First-principles data

DFT-r2SCAN run on LaPtZn2 (Cmcm) finished: ηQ(La) = 0.18, principal component of the electric field gradient at the platinum site = 38.1 ×10²¹ V/m², ηQ(Pt) = 0.28
r2SCAN shifted to the HSE06 gap run on Np2BrF6 (C2/m) finished: long-wavelength refractive index = 3.73